formula, space group, system, method, remark, surface formation energy [J/m^2]
Au1 Pd2 Sn4(10-11), R-3m, 7.5 Å film, optB88-vdW, doubtful: it includes the strain energy of another functional's geometry, 0.74
Ge2 Rh2 Tb1(100), I4/mmm, 8.2 Å film, HSE06, doubtful: it includes the strain energy of another functional's geometry, 0.72
ordered Ba0.75Ca0.25(11-20), P-6m2, 4.2 Å film, HSE06, doubtful: it includes the strain energy of another functional's geometry, 0.32
Ni1 S4 V2(001), C2/m, 15.6 Å film, AM05, doubtful: it includes the strain energy of another functional's geometry, 1.78